Cr-Ni-Ga compound CrNi2Ga2 in Pm; r2SCAN meta-GGA; magnetic moment: 0.00 μ_B/atom
ZrMn2Ga2 in I4/mmm; r2SCAN meta-GGA; largest atom-resolved magnetic moment: 3.71 μB; J_s: 0.00 T; unsigned degree of spin polarisation at E_F: 0.00 %; min(E_non-FM) − E_FM: -40 meV per magnetic atom
Mn-Ir compound MnIr3 in P63/mmc; r2SCAN meta-GGA; largest atom-resolved magnetic moment: 3.32 μB; J_s: 0.00 T; unsigned degree of spin polarisation at E_F: 0.00 %; min(E_non-FM) − E_FM: -98 meV per magnetic atom
Cs2CuF6 (cesium copper fluoride) in I4/mmm; r2SCAN meta-GGA (remark: the magnetic order is undecided); magnetic moment: 0.11 μ_B/atom
GaSiSb in Imm2; r2SCAN+rVV10; magnetic moment: 0.00 μ_B/atom
MnFe3In4O12 (manganese iron indium oxide) in P63/mmc; r2SCAN+U; mass density: 6.16 g/cc; energy above the convex hull of competing phases: 7 meV atom⁻¹
Y3MnO6 (yttrium manganese oxide) in P-1; r2SCAN+U; mass density: 5.29 g/cc; energy above the convex hull of competing phases: 36 meV atom⁻¹
MnFe2P3 in Pnma; r2SCAN meta-GGA; mass density: 6.15 g/cc; energy above the convex hull of competing phases: 11 meV atom⁻¹; E_coh per atom: 4.26 eV per atom; electronic DOS g(E_F): 0.31 per eV per atom